Calculated properties

[PBEsol] α-sodium iridate, +2.4% uniaxial strain along [010]: longest Ir–neighbour distance in the first coordination sphere = 2.048 Å, mean strain normal to the load axis = -0.715 %
[MACE-MPA-0 (machine-learned potential)] NiCo2Fe3 [P2/m], +1% biaxial strain in the (100) plane: atomic volume = 11.8 Å^3/atom
[PBEsol] Co2OTe [P3m1], +3.6% uniaxial strain along [11-20], other dimensions held: magnetic moment per atom = 0.65 μB per atom
[MACE-MPA-0 (machine-learned potential)] CoTiAl [I4mm]: formation energy = -0.44 eV atom⁻¹